[DFT-HSE06] TaCrN₂ [P4/mmm, tetragonal], (001) in-plane biaxial strain of +1.5%: theoretical Eg = 0.0 eV
[DFT (LDA)] TaNb2P3 [Fdd2], +1.5% biaxial strain in the (001) plane: theoretical Eg = 0.0 eV
[PBE+D3] Ga₆P₅As [P3m1, trigonal]: theoretical Eg = 1.0 eV
[MS2] Ge₂SnTiO₆ [P4/mmm, tetragonal]: theoretical Eg = 1.7 eV
[DFT-HSE06] Na₃ScI₆ [Fm-3m, cubic]: theoretical Eg = 3.3 eV
[DFT (LDA)] In₅S₅Cl [P2₁/m, monoclinic], (001) in-plane biaxial strain of +0.75%: theoretical Eg = 1.0 eV
[DFT-PBEsol] MgZnTe2 [R3m]: theoretical Eg = 1.3 eV
[DFT-PBE] Ag₂CdMnCl₆ [R3, rhombohedral]: theoretical Eg = 1.5 eV
[HSE06@PBE] Mg₃Zn₅S₄Se₄ [Pm, monoclinic], under uniaxial strain of -1.5% in the [010] direction: theoretical Eg = 2.9 eV
[DFT-HSE06] GeSi₇ [Pmm2, orthorhombic], under +1.5% shear between [100] and [010]: theoretical Eg = 1.1 eV
[HSE06@PBE] hafnium oxysulfide [P-4m2, tetragonal]: theoretical Eg = 3.1 eV
[GW (G₀W₀@PBE)] InGa₃SeS₃ [P3m1, trigonal], (0001) plane strained biaxially by +1.6%, remaining dimensions unchanged: theoretical Eg = 1.7 eV
[HSE06@PBE] CdGe₂Cl₆ [P-3m1, trigonal]: theoretical Eg = 3.5 eV
[DFT-PBEsol] HfWTi₂O₈ [Pmm2, orthorhombic]: theoretical Eg = 0.0 eV
[DFT-r2SCAN] In3Ga3Se4Te2, sheet: theoretical Eg = 1.8 eV
[HSE06@PBE] zinc-blende CdS [F-43m]: theoretical Eg = 2.0 eV [experiment: band gap 2.53 eV (zincblende)]